First-principles data

gaseous TiF4(NH3), name: amminetetrafluorotitanium by binary-encounter-Bethe (BEB) theory on G0W0 levels//ωB97X-D3(BJ) (remark: not checked against measurements) -> total electron-impact ionization cross section at 15 eV 0.147 Å², total electron-impact ionization cross section at 20 eV 1.92 Å², total electron-impact ionization cross section at 30 eV 5.28 Å², total electron-impact ionization cross section at 50 eV 8.81 Å², total electron-impact ionization cross section at 70 eV 10.3 Å², total electron-impact ionization cross section at 100 eV 11.0 Å²